First-principles data

## ordered MoS0.5Te1.5 in P3m1, Sb substitutional on Te (site 3 of 3), x_Sb = 16.7%
rev-vdW-DF2 results
lattice constant a: 3.400 Å
c-axis lattice parameter: 13.73 Å
average distance from the impurity site to the 3 nearest atoms: 2.840 Å
atomic volume change ΔΩ/Ω_0: -1.394 %

## In1 N3 Sc2 in C2/m
r2SCAN results
lattice constant a: 16.72 Å
lattice parameter b: 3.231 Å
c-axis lattice parameter: 5.594 Å
conventional unit-cell parameter β: 109.2 degrees

## TiSSe in P3m1
PBE+D3(BJ) results
lattice constant a: 3.415 Å
c-axis lattice parameter: 5.739 Å
crystal density: 4.553 g/cm^3
mean NN distance: 2.449 Å
mean interlayer spacing ⟨d⟩: 5.739 Å

## Sb1 Sc1 Sn1 Te4 in R3m, I substitutional on Te (next to 3 Sc and 3 Sn), 1 out of 16
rev-vdW-DF2 results
lattice constant a: 4.268 Å
c-axis lattice parameter: 42.16 Å
average distance from the impurity site to the 6 nearest atoms: 3.268 Å
atomic volume change ΔΩ/Ω_0: 0.758 %

## Co1 Fe2 Ni1 in Pmmm
PBE results
lattice constant a: 2.528 Å
lattice parameter b: 3.506 Å
c-axis lattice parameter: 5.109 Å

## hexagonal magnesium diboride
PBE results
lattice constant a: 3.078 Å
c-axis lattice parameter: 3.508 Å
experiment: a = 3.083, c = 3.521 Å

## C, O substituting for C in a sheet, 1 in 32
PBEsol results
lattice constant a: 2.460 Å
z_max − z_min of the atomic positions: 0.000 Å
average distance from the impurity site to the 3 nearest atoms: 1.478 Å
relative variation of the area per atom: -0.068 %

## ordered Hf0.5Ti0.5O2 in I-4m2, Ta substitutional on Ti, 1 out of 5
PBE results
lattice constant a: 3.936 Å
c-axis lattice parameter: 10.17 Å
average distance from the impurity site to the 6 nearest atoms: 2.009 Å
atomic volume change ΔΩ/Ω_0: 1.539 %

## ordered Sn1.5Si1.5N4 in Pm, Ge substitutional on Si (site 2 of 3), 1 out of 6
r2SCAN results
lattice constant a: 8.240 Å
lattice parameter b: 3.161 Å
c-axis lattice parameter: 8.323 Å
average distance from the impurity site to the 4 nearest atoms: 1.889 Å
atomic volume change ΔΩ/Ω_0: 1.686 %

## EuCo9Si2 in I41/amd, Pt substituting for Co (12-fold site), 1 in 18
PBEsol results
lattice constant a: 9.635 Å
c-axis lattice parameter: 6.223 Å
average distance from the impurity site to the 12 nearest atoms: 2.620 Å
atomic volume change ΔΩ/Ω_0: 1.863 %

## SrHg in R-3m
PBEsol results
lattice constant a: 5.545 Å
c-axis lattice parameter: 6.793 Å
crystal density: 7.937 g/cm^3
mean NN distance: 3.396 Å
average distance d_avg from Sr to the 8 nearest atoms: 3.396 Å

## Al2 B3 N5 in Cm
r2SCAN results
lattice constant a: 5.710 Å
lattice parameter b: 2.660 Å
c-axis lattice parameter: 11.53 Å
conventional unit-cell parameter β: 91.91 degrees

## TaAs2 in C2/m, Nb substituting for Ta, 25% Nb
PBEsol results
lattice constant a: 9.340 Å
lattice parameter b: 3.373 Å
c-axis lattice parameter: 7.756 Å
average distance from the impurity site to the 11 nearest atoms: 2.839 Å
atomic volume change ΔΩ/Ω_0: 0.023 %

## Ga2 In2 Se3 Te1 in P3m1, Si substitutional on Ga (next to 1 In and 3 Se), 1 out of 8
PBE+D3(BJ) results
lattice constant a: 3.999 Å
c-axis lattice parameter: 16.30 Å
average distance from the impurity site to the 4 nearest atoms: 2.445 Å
atomic volume change ΔΩ/Ω_0: 0.116 %

## In2Ga5P5As2 in Cm, Ge substituting for As (site 2 of 2), 1 in 6
PBE results
lattice constant a: 6.977 Å
lattice parameter b: 4.027 Å
c-axis lattice parameter: 23.30 Å
average distance from the impurity site to the 4 nearest atoms: 2.459 Å
atomic volume change ΔΩ/Ω_0: 0.094 %

## Hg1 Sn1 Ti2 in Pmmm
PBEsol results
lattice constant a: 2.988 Å
lattice parameter b: 4.136 Å
c-axis lattice parameter: 5.887 Å
crystal density: 9.472 g/cm^3
mean NN distance: 2.934 Å
closest atom–atom distance: 2.926 Å

## Ag2 Pd1, thin (001)-oriented layer, thickness ≈ 9 Å, indexed as {110} in the underlying cubic cell
PBE results
lattice constant a: 2.903 Å
lattice parameter b: 4.031 Å
mean NN distance: 2.818 Å
z_max − z_min of the atomic positions: 7.081 Å

## Pb1 Sn1 Te2 in R-3m
PBEsol results
lattice constant a: 4.503 Å
c-axis lattice parameter: 22.05 Å

## A15 Nb3Al in Pm-3n, Zr substituting for Nb, 8.33% Zr
r2SCAN results
lattice constant a: 5.210 Å
average distance from the impurity site to the 14 nearest atoms: 3.055 Å
atomic volume change ΔΩ/Ω_0: 1.762 %

## Bi2 Sb2 Se1 Te5 in P-1, Mg substitutional on Bi, 1 out of 6
PBE+D3(BJ) results
lattice constant a: 4.264 Å
lattice parameter b: 7.354 Å
c-axis lattice parameter: 10.21 Å
average distance from the impurity site to the 6 nearest atoms: 2.929 Å
atomic volume change ΔΩ/Ω_0: -2.414 %

## defect chalcopyrite zinc indium telluride
PBEsol results
lattice constant a: 6.102 Å
c-axis lattice parameter: 12.31 Å
experiment: a = 6.122, c = 12.24 Å (defect chalcopyrite, 298 K)

## ordered LaAl1.5In0.5 in Pmm2, Zn substitutional on Al (next to 2 Al and 1 In), x_Zn = 16.7%
PBEsol results
lattice constant a: 3.852 Å
lattice parameter b: 4.671 Å
c-axis lattice parameter: 8.107 Å
average distance from the impurity site to the 3 nearest atoms: 2.680 Å
atomic volume change ΔΩ/Ω_0: -0.148 %

## Cd2 Mg3 Se6 Zn1 in Cm, P substitutional on Se (site 5 of 6), x_P = 8.33%
PBEsol results
lattice constant a: 15.45 Å
lattice parameter b: 4.139 Å
c-axis lattice parameter: 10.10 Å
average distance from the impurity site to the 4 nearest atoms: 2.489 Å
atomic volume change ΔΩ/Ω_0: -0.714 %

## O8 Si1 Sn1 Zr2 in I-4m2
PBE results
lattice constant a: 6.803 Å
c-axis lattice parameter: 6.438 Å
crystal density: 5.096 g/cm^3
mean NN distance: 1.857 Å
average distance d_avg from Zr to the 4 nearest atoms: 2.157 Å

## CdInAlS4, sheet
PBE results
lattice constant a: 3.884 Å
z_max − z_min of the atomic positions: 9.518 Å

## ZnS (zinc sulphide) in Cm
PBEsol results
lattice constant a: 6.564 Å
lattice parameter b: 3.789 Å
c-axis lattice parameter: 15.66 Å

## In5NP2As2 in R3m
r2SCAN results
lattice constant a: 4.111 Å
c-axis lattice parameter: 50.56 Å

## Ge1 Rb2 S3 in C2/m, N substitutional on S (6-fold site), x_N = 16.7%
PBE results
lattice constant a: 13.28 Å
lattice parameter b: 6.950 Å
c-axis lattice parameter: 9.743 Å
d_avg (doped site to nearest atom): 1.815 Å
atomic volume change ΔΩ/Ω_0: -5.488 %

## Al4 As2 P1 Sb1 in P-42m, Te substitutional on P, 1 out of 4
r2SCAN results
lattice constant a: 5.786 Å
c-axis lattice parameter: 5.803 Å
average distance from the impurity site to the 4 nearest atoms: 2.726 Å
atomic volume change ΔΩ/Ω_0: 2.060 %

## eta2-AlCu in C2/m
PBE results
lattice constant a: 12.10 Å
lattice parameter b: 4.103 Å
c-axis lattice parameter: 6.921 Å

## ordered In0.5Ga0.5As in P3m1, Zn substitutional on In (site 1 of 2), 1 out of 8
r2SCAN results
lattice constant a: 4.116 Å
c-axis lattice parameter: 13.70 Å
average distance from the impurity site to the 4 nearest atoms: 2.441 Å
atomic volume change ΔΩ/Ω_0: -1.847 %

## ordered CdTe0.5Se0.5 in P-4m2, In substitutional on Cd, 1 out of 16
r2SCAN results
lattice constant a: 4.513 Å
c-axis lattice parameter: 6.336 Å
average distance from the impurity site to the 4 nearest atoms: 2.819 Å
atomic volume change ΔΩ/Ω_0: 0.999 %